Calculated properties

HSE06 gives the (110) face of WTiN (I4_1md, No. 109) (7.4 Å slab) a computed Eg of 0.00 eV.

HSE12s gives TaPt (P4/mmm) a computed Eg of 0.00 eV. When TaPt (phase not stated) is measured, the band gap is 0 eV (a metal, no gap).

r2SCAN+SOC predicts that ordered Pt3Si0.5Ge0.5 (I-42m, No. 121) has a computed Eg of 0.00 eV.

HISS gives the (100) face of Ga2In2Ca (I4/mmm, No. 139) (4.6 Å slab) a computed Eg of 0.00 eV.

r2SCAN+D3(BJ) predicts that InGa2BAs4 (R3m) has a computed Eg of 0.00 eV.

HSE06 gives the (100) face of ordered Ga0.8Al0.2Sb (I-4m2, No. 119) (6.5 Å slab) a computed Eg of 0.54 eV. In the lab, Ga0.8Al0.2Sb (alloy, F-43m) shows a band gap of 0.94 eV (300 K, cast ingot, p-type 8.6e17 to 2.8e18 cm-3, optical).

HSE12 gives the (110) face of ordered Mg0.5Hg0.5Se (I-42d, No. 122) (6.4 Å slab) a computed Eg of 2.72 eV.

HSE06 gives a (111)-oriented film of Al2Y6C (thickness t ≈ 11 Å (ordered-cell indices), In substitution at the outermost Al sites) a computed Eg of 0.00 eV.

HSE06 predicts that a (10-11) film of Fe3SnGe (about 8 Å thick (on the ordered crystal's own axes), with Os for the outermost Fe) has a computed Eg of 0.00 eV.

HSE06 predicts that Mg3Ca4 (R-3, No. 148) has a computed Eg of 0.00 eV.

optB88-vdW predicts that ordered CaAl3.5Ga0.5 (C222, No. 21) has a computed Eg of 0.00 eV.

mBJ gives ZrMnIrSi (F-43m) a computed Eg of 0.96 eV.

HSE06 predicts that the (100) surface of Si2GeSn (Fmm2) (12.1 Å film, hydrogen-capped) has a computed Eg of 1.12 eV.

N12-SX gives the (100) face of germanium disulfide (Fdd2, No. 43) (11.9 Å slab) (remark: doubtful: the cells may differ in a second way, such as a distortion that only some of them made, so their differences needn't come from the stated change) a computed Eg of 2.82 eV. Experiment gives bulk GeS2 (phase not stated) a band gap of 3.4 eV.

r2SCAN+rVV10 gives the (001) surface of Hf4NbN4 (I4/m) (4.5 Å film) a computed Eg of 0.00 eV.

HISS predicts that Ac2S2Te (P-3m1, No. 164) has a computed Eg of 3.37 eV.